{"compound": "IrRu7", "space_group": "No. 225", "method": "vdW-DF", "D(E) averaged from about 0.2 eV below to about 0.2 eV above EF [states/eV per atom]": 1.020}
{"compound": "Li2Cu2CrTe4", "space_group": "No. 12", "method": "r²SCAN", "D(E) averaged from about 0.2 eV below to about 0.2 eV above EF [states/eV per atom]": 0.295, "near-EF spin polarization [%]": 9.10, "largest local spin magnetic moment μ_spin [Bohr magnetons]": 3.301}
{"compound": "Cr2Ir", "space_group": "Fd-3m", "system": "+1% biaxial strain in the (001) plane", "method": "TM", "D(E) averaged from about 0.2 eV below to about 0.2 eV above EF [states/eV per atom]": 0.747, "strain energy [meV atom⁻¹]": 3.808, "average in-plane stress (tensile positive) [GPa]": 5.030}
{"compound": "KAuF4", "space_group": "P4/mmm", "method": "PBEsol", "D(E) averaged from about 0.2 eV below to about 0.2 eV above EF [states/eV per atom]": 0.163}
{"compound": "CrAg5P", "space_group": "No. 123", "method": "r²SCAN", "remark": "not the ground state", "D(E) averaged from about 0.2 eV below to about 0.2 eV above EF [states/eV per atom]": 0.338, "near-EF spin polarization [%]": 23.45, "largest local spin magnetic moment μ_spin [Bohr magnetons]": 3.730}
{"compound": "NaCl-type lanthanum monosulphide", "method": "r²SCAN", "D(E) averaged from about 0.2 eV below to about 0.2 eV above EF [states/eV per atom]": 0.563, "G_VRH [GPa]": 42.39, "Young's modulus (Voigt–Reuss–Hill average) [GPa]": 109.0, "elastic stiffness coefficient c11 [GPa]": 202.2, "elastic stiffness coefficient c12 [GPa]": 25.68, "elastic stiffness coefficient c44 [GPa]": 24.68}
{"compound": "TaTi2Se4Te2", "space_group": "P3m1", "method": "r²SCAN+D3(BJ)", "D(E) averaged from about 0.2 eV below to about 0.2 eV above EF [states/eV per atom]": 0.690}
{"compound": "RuNiAl2", "space_group": "P4/mmm", "method": "r²SCAN+rVV10", "D(E) averaged from about 0.2 eV below to about 0.2 eV above EF [states/eV per atom]": 0.338, "average vF [10⁵ m/s]": 5.423}
{"compound": "LaNiCu2", "space_group": "No. 160", "method": "r²SCAN+SOC", "D(E) averaged from about 0.2 eV below to about 0.2 eV above EF [states/eV per atom]": 0.476}
{"compound": "TbPt4Au", "space_group": "F-43m", "method": "HSE06", "D(E) averaged from about 0.2 eV below to about 0.2 eV above EF [states/eV per atom]": 0.328, "near-EF spin polarization [%]": -3.06, "largest local spin magnetic moment μ_spin [Bohr magnetons]": 5.927}
{"compound": "chromous sulfide (CrS)", "space_group": "No. 194", "method": "PBEsol", "D(E) averaged from about 0.2 eV below to about 0.2 eV above EF [states/eV per atom]": 0.717, "average vF [10⁵ m/s]": 2.889, "largest local spin magnetic moment μ_spin [Bohr magnetons]": 2.326, "spin-orbit-induced magnetic anisotropy energy (positive for an easy axis) [meV atom⁻¹]": -0.033, "uniaxial magnetocrystalline anisotropy constant Ku (positive for easy axis) [MJ/m³]": -0.395, "local orbital moment on the most magnetic species [Bohr magnetons]": -0.018, "experimental value": "CrS (C2/c): ordered moment 3.4 μB (for Cr, 77 K)"}
{"compound": "ScPt5Pb2", "space_group": "No. 139", "method": "PBEsol", "D(E) averaged from about 0.2 eV below to about 0.2 eV above EF [states/eV per atom]": 0.593}
{"compound": "HfZrNbSe6", "space_group": "No. 146", "method": "r²SCAN+D3(BJ)", "D(E) averaged from about 0.2 eV below to about 0.2 eV above EF [states/eV per atom]": 0.480}
{"compound": "InAlTe2", "space_group": "R-3m", "method": "PBEsol", "D(E) averaged from about 0.2 eV below to about 0.2 eV above EF [states/eV per atom]": 0.298, "average vF [10⁵ m/s]": 6.897, "G_VRH [GPa]": 18.22, "Young's modulus (Voigt–Reuss–Hill average) [GPa]": 47.47, "elastic stiffness coefficient c11 [GPa]": 75.93, "elastic stiffness coefficient c12 [GPa]": 29.98}
{"compound": "TiZnIn", "space_group": "No. 194", "method": "r²SCAN", "D(E) averaged from about 0.2 eV below to about 0.2 eV above EF [states/eV per atom]": 0.496, "G_VRH [GPa]": 61.87, "Young's modulus (Voigt–Reuss–Hill average) [GPa]": 155.2, "elastic stiffness coefficient c11 [GPa]": 188.7, "elastic stiffness coefficient c12 [GPa]": 89.47, "elastic stiffness coefficient c13 [GPa]": 52.20}
{"compound": "Ca3Ga4Si2", "space_group": "No. 12", "system": "+1% uniaxial strain along [100]", "method": "LDA", "D(E) averaged from about 0.2 eV below to about 0.2 eV above EF [states/eV per atom]": 0.301}
{"compound": "CrCoGe", "space_group": "P-62m", "method": "PBEsol", "D(E) averaged from about 0.2 eV below to about 0.2 eV above EF [states/eV per atom]": 0.977, "G_VRH [GPa]": 84.80, "Young's modulus (Voigt–Reuss–Hill average) [GPa]": 221.4, "elastic stiffness coefficient c11 [GPa]": 294.6, "elastic stiffness coefficient c12 [GPa]": 132.1, "elastic stiffness coefficient c13 [GPa]": 136.8}
{"compound": "BaMg4GeSi2", "space_group": "No. 123", "method": "BEEF-vdW", "D(E) averaged from about 0.2 eV below to about 0.2 eV above EF [states/eV per atom]": 0.146}
{"compound": "Ni2AuSn", "space_group": "No. 216", "system": "on the lattice of Ni2CuSn", "method": "LDA", "D(E) averaged from about 0.2 eV below to about 0.2 eV above EF [states/eV per atom]": 0.495, "average vF [10⁵ m/s]": 6.971, "largest local spin magnetic moment μ_spin [Bohr magnetons]": 0.000}
{"compound": "Hf3InO", "space_group": "No. 63", "system": "+1.5% biaxial strain in the (001) plane", "method": "r²SCAN", "D(E) averaged from about 0.2 eV below to about 0.2 eV above EF [states/eV per atom]": 0.453, "strain energy [meV atom⁻¹]": 6.043, "average in-plane stress (tensile positive) [GPa]": 3.552}
{"compound": "Y2AuPt3", "space_group": "No. 99", "system": "on the lattice of Y2AuAg3", "method": "HSE06", "remark": "doubtful", "D(E) averaged from about 0.2 eV below to about 0.2 eV above EF [states/eV per atom]": 0.369}
{"compound": "chromium gallium carbide MAX phase", "system": "+1% uniaxial strain along [0001]", "method": "r²SCAN", "D(E) averaged from about 0.2 eV below to about 0.2 eV above EF [states/eV per atom]": 0.720, "strain energy [meV atom⁻¹]": 0.932, "stress along the uniaxial loading direction (positive for tension) [GPa]": 2.804}
{"compound": "In4BiS3", "space_group": "No. 139", "method": "HISS", "D(E) averaged from about 0.2 eV below to about 0.2 eV above EF [states/eV per atom]": 0.296}
{"compound": "CoCu2", "space_group": "No. 164", "method": "mBEEF", "D(E) averaged from about 0.2 eV below to about 0.2 eV above EF [states/eV per atom]": 0.575, "average vF [10⁵ m/s]": 4.927, "near-EF spin polarization [%]": -51.73, "largest local spin magnetic moment μ_spin [Bohr magnetons]": 1.870}